Computed values

1. cubic Si [No. 227], substitutional Pt on the Si site at the interstitial-type Frank partial dislocation, Burgers vector 1/3⟨111⟩, line along ⟨110⟩, fault plane (111), core structure: 5/7 ring, with every atom fourfold, one defect per 15.4 Å of line: r²SCAN (remark: this method missed its lab check) binding energy to the dislocation (positive if they attract, Fermi level 0.16 eV above the valence band) 1.34 eV, binding energy to the dislocation (positive if they attract, Fermi level 0.42 eV above the valence band) 1.42 eV